Compound  Symmetry  System  Method  Remark  Result
MoOF<sub>3</sub>(ads) → MoF<sub>3</sub>(ads) + O(ads) on the Mo(111) surface  -  -  harmonic transition-state theory on optB88-vdW//rev-vdW-DF2  the same calculation in rev-vdW-DF2 missed its lab check on barriers  log10 of the forward rate constant in s⁻¹ at 200 °C 5.6; log10 of the forward rate constant in s⁻¹ at 300 °C 6.9; log10 of the forward rate constant in s⁻¹ at 400 °C 7.8; log10 of the backward rate constant in site⁻¹ s⁻¹ at 300 °C and unit coverages 3.5
Cl-modified Ru(0001) (5.3 Cl nm⁻² added to the bare surface)  -  recoil ejection of Cl from the surface, kick along the outward normal to the Cl atom, which has 3 Cl-Ru bonds to the surface and is outermost, 0.76 nm² cell at 0 K, one trajectory after a recoil of 4.096 eV  r2SCAN molecular dynamics  -  vertical rise Δz of Cl at 12.92 fs 0.59 angstrom; vertical rise Δz of Cl at 24.19 fs 1.03 angstrom; vertical rise Δz of Cl at 40.5 fs 1.56 angstrom; vertical rise Δz of Cl at 57.36 fs 2.00 angstrom; vertical rise Δz of Cl at 82.33 fs 2.53 angstrom
W(110) (clean surface)  -  reaction [C5H4N]* + Hf(OtBu)4 → OtBu* + [C5H4N]Hf(OtBu)3* (Hf(OtBu)4 = tetrakis(tert-butoxo)hafnium) at a full inhibitor layer of pyridine (bound by pyridine → C5H4N* + ½ H2; 4.7 per nm²), 1.48 nm² cell, gas at 10 Pa  transition-state theory on rev-vdW-DF2//r2SCAN+rVV10  not checked against measurements; from a constrained structure, not a true saddle; with estimated vibrations  lg(k/s⁻¹) for the reaction starting from the adsorbed state, 250 °C -68.7
zincblende GaAs  F-43m, #216  As<sub>Ga</sub> defect, charge +1, spin 1/2, about Td symmetry, nucleus: As with 4 Ga at 2.45 to 2.46 Å, 3.94 Å from the atom with the most spin, mean of 12 alike  PBEsol on HSE06 geometries  -  arsenic-75 quadrupolar coupling constant C<sub>Q</sub> 9.35 MHz; ∫(ρ↑ − ρ↓) dV over the atom's Voronoi cell 0.010 electrons
gas-phase reaction MoH4 → MoH3 + H  -  -  a collision-limit estimate on CCSD(T)//PBE0-D3(BJ)  not checked against measurements  maximum possible log10 k∞ at 200 °C, k∞ in s⁻¹ -9.8; maximum possible log10 k∞ at 300 °C, k∞ in s⁻¹ -5.1; maximum possible log10 k∞ at 400 °C, k∞ in s⁻¹ -1.8
reaction Pt(acac)* → Pt(CH3C(O)CHC(CH2)O)* + H* on Pt(111)  -  acac: acetylacetonate  harmonic transition-state theory on r2SCAN+rVV10//rev-vdW-DF2  the same calculation in rev-vdW-DF2 missed its lab check on barriers  log10 of the forward rate constant in s⁻¹ at 200 °C 6.8; log10 of the forward rate constant in s⁻¹ at 300 °C 7.6; log10 of the forward rate constant in s⁻¹ at 400 °C 8.1; log10 of the backward rate constant in site⁻¹ s⁻¹ at 300 °C and unit coverages 3.2
reaction BC* → B* + C* on Si-terminated IrSi(011) (axes b < a < c)  -  -  optB88-vdW//rev-vdW-DF2  the same calculation in rev-vdW-DF2 missed its lab check; the surface itself rearranges  E<sub>a</sub> from the adsorbed reactant 1.76 eV
amorphous indium gallium zinc oxide with an atomic ratio of In:Ga:Zn = 3:2:1  -  H atom (neighbours Zn at 1.77 Å (which has 5 O), In at 2.19 Å (4 O); nearest O at 2.54 and 2.70 Å) at an O vacancy holding one H (charge 0; as H on metal; the missing O was bonded to 1 In, 2 Ga and 1 Zn; nearest metals In at 1.8 Å, Ga at 2.0 Å, Zn at 2.2 Å, Ga at 2.5 Å and Ga at 3.5 Å)  HSE06 on r2SCAN geometries  not checked against measurements; a learned potential made the glass; it may ionize in a larger cell; this form is never the stable one in HSE06  isotropic hyperfine constant A<sub>iso</sub> of ¹H 287 MHz; ¹H hyperfine coupling tensor principal component (smallest in magnitude) 283 MHz; ¹H hyperfine coupling tensor principal component (intermediate in magnitude) 284 MHz; largest-magnitude principal value of the ¹H hyperfine tensor 296 MHz
wurtzite Al<sub>0.75</sub>Sc<sub>0.25</sub>N co-doped with Hf on 4.17% of cation sites and C on 4.17% of anion sites  -  stress-free, one quasi-random Al34Sc12Hf2C2N46 cell, single domain  r2SCAN+rVV10  -  frozen-ion piezoelectric constant e33 -0.50 C m⁻²; relaxed-ion minus clamped-ion piezoelectric constant e33 3.03 C m⁻²; C33 at fixed internal atomic coordinates 373 GPa
amorphous InGaZnO<sub>4</sub> (a-InGaZnO<sub>4</sub>)  -  O atom (bonded to 2 In and 2 Ga; 2.99 Å from the defect) at an O vacancy holding two H (charge +2; as one H on metal and a hydroxyl; the missing O was bonded to 2 In, 1 Ga and 1 Zn; nearest metals Ga at 2.0 Å, In at 2.2 Å, Zn at 2.5 Å, In at 2.5 Å and Zn at 3.2 Å)  HSE06 on r2SCAN geometries  such values missed their lab check; a learned potential made the glass  ¹⁷O quadrupole coupling constant (C_Q) -2.19 MHz
the gas-phase dissociation Si(O)HBr⁻ → SiOBr + H⁻  -  -  ωB97M-V//ωB97X-D3(BJ)  not checked against measurements  dissociation energy at 0 K 4.04 eV
α-cristobalite SiO<sub>2</sub>(101) with an F coverage of 4.9 nm⁻²  -  ligand transfer F* + Hhfac → hfac* + HF, which hands hfac to a top Si atom (originally bonded to 3 O and 1 F), 1.63 nm² cell  transition-state theory on r2SCAN+rVV10  this method missed its lab check on barriers; the products lie above the transition state  log10 of the reaction rate per free site (s⁻¹) from the gas at 1 Torr and 150 °C -9.7; log10 of the reaction rate per free site (s⁻¹) from the gas at 1 Torr and 250 °C -8.1; log10 of the reaction rate per free site (s⁻¹) from the gas at 1 Torr and 350 °C -6.9; log10 of the surface reaction rate constant in s⁻¹ at 150 °C, from the adsorbed state -2.7; log10 of the surface reaction rate constant in s⁻¹ at 250 °C, from the adsorbed state 0.0; log10 of the surface reaction rate constant in s⁻¹ at 350 °C, from the adsorbed state 1.8